- Mg1 O2 Zn1 (space group No. 166), under +2.4% of biaxial strain in the (0001) plane ({111} on the underlying cubic axes): GGA-PBEsol lattice parameter a 3.079 angstrom, cell parameter along the c axis 14.40 angstrom